Computed values

| formula | symmetry | case | method | remark | result |
|---|---|---|---|---|---|
| amorphous In-Ga-Zn oxide (In:Ga:Zn = 4:1:1) | - | O atom (bonded to 2 In, 1 Ga and 1 Zn; 2.83 Å from the defect) at an O vacancy (charge 0; the missing O was bonded to 2 In and 2 Ga; nearest metals Ga at 1.5 Å, Ga at 1.7 Å, In at 2.3 Å, In at 2.4 Å and Ga at 3.4 Å) | HSE06 on r²SCAN geometries | such values missed their lab check; a learned potential made the glass; the structure isn't a minimum in HSE06 | C_Q(¹⁷O) -1.90 MHz |
| PtSi | Pnma | free-standing (001) slab, 1.19 nm thick,, slab of 16 atomic planes cleaved to leave Si 0.66 Å above the underlying Pt plane on each face, conduction along [100] at 300 K | PBEsol on rescaled r²SCAN geometries | not checked against measurements | ballistic electrical conductance per unit transverse length 4.23 G₀/nm; Sharvin conductance per unit area 0.276 ×10¹⁵ S/m²; ballistic conductance per unit area normalised by its bulk value 0.614; bulk-normalized conductivity (CRTA, same τ as bulk) 0.452 |
| Nb atom adsorbed on the Al-terminated (001) surface of D0_22 Al3Nb | - | unreconstructed surface, lowest-energy termination | r²SCAN + transition-state theory with r²SCAN vibrations | this method missed its lab check on pure metals' adatoms; its lowest form is Nb on Al's site plus Al adatom; uses lower magnetic states in which it wasn't relaxed; this ideal face wouldn't be stable in equilibrium | base-10 logarithm of the defect diffusion coefficient (cm²/s) at 300 °C -24.0; lg(δD) for surface mass transport, δD in cm³/s, T = 100 °C, stoichiometric crystal -56.5; lg(δD) for surface mass transport, δD in cm³/s, T = 300 °C, stoichiometric crystal -40.7; lg(δD) for surface mass transport, δD in cm³/s, T = 400 °C, stoichiometric crystal -36.3 |
| clean TiN(100) | - | reaction Ru(EtCp)2 → C14H17Ru* + H* (by C-H scission, on the surface's metal atoms; Ru(EtCp)2 = bis(ethylcyclopentadienyl)ruthenium) at a full inhibitor layer of N,N-dimethylaniline (bound by PhNMe2 → C8H10N* + ½ H2; 2.2 per nm²), supercell area of 1.78 nm² | rev-vdW-DF2//r²SCAN+rVV10 | not checked against measurements; a higher saddle may lie on the way | apparent barrier (transition state vs. separated reactants) 2.60 eV; change in transition-state energy due to the inhibitor (inhibited − uninhibited, most favorable site on each) 2.12 eV |
| half-cell reaction [VOCl2(H2O)3]⁺ + H⁺ + e⁻ → [VCl2(OH)(H2O)3]⁺ in water | - | - | LC-ωPBE-D3(BJ)/SMD//B3LYP-D4 with no outer waters | the same calculation in ωB97M-V/SMD missed its lab check; the method's mean absolute error on like measurements is 0.44 V | standard electrode potential relative to the standard hydrogen electrode (SHE) 1.19 V |
| the product complex of the gas-phase ligand exchange RhCl(CO)2 + AlI3 → RhI(CO)2 + AlClI2 | - | singlet | ωB97X-D3(BJ) | - | ΔS with respect to the free reactants at 298 K and 1 bar -181.8 J/(mol K); r(Rh–I) for the extra bond linking the two reactants 2.66 Å; Mayer bond order for the additional inter-reactant Rh-I bond 0.58; q_Hirshfeld (first reactant fragment) -0.04 e |
| Cu2O(100) with 5.6 bridging OH/nm² (model of native copper oxide) | - | H2O adsorbed on a full inhibitor layer of butylphosphonic acid (bound by BuPO3H2 + OH* → PC4H10O3* + H2O; 5.6 per nm²), supercell area of 1.43 nm² | r²SCAN+rVV10 | - | shortest H–C distance between the molecule and the surface (H in the molecule, C in the surface) 2.51 Å; Bader charge of the adsorbate -0.01 e |
| PCl3 adsorbed on amorphous Al2O3 with 7.2 OH per nm² | - | coverage 0.90 per nm², reacted: split into PCl2 (on O) and HCl (with H from the surface, unbound), 1 P-Cl bond opened | rev-vdW-DF2//r²SCAN+rVV10 | not checked against measurements; one small patch, and a learned potential made the glass; the surface is metastable, as it has a lower form; other products may be lower | reactive adsorption energy from the gas (negative if exothermic) -1.32 eV |